DFT results

| Compound | Symmetry | System | Theory | r2SCAN-calculated fluorine adsorption energy ΔE_F [eV] |
|---|---|---|---|---|
| Ni-Ir-Pt compound Ni2IrPt2 | R-3m, #166 | (0001)-oriented surface, slab: large | r²SCAN | 0.87 |
| (011) niobium disilicide surface | Fddd, #70 | slab: large | r²SCAN | -1.89 |
| Ni3Sb | Cmcm | (010) surface, slab: large | r²SCAN | 0.01 |
| (001) B19 TiAu surface | Pmma, #51 | - | r²SCAN | -1.99 |